DFT results

Compound, Symmetry, Theory, Heat of formation [eV atom⁻¹]
CdZn2SeTeS, Cm, PET-OMat-S (machine-learned potential), -0.58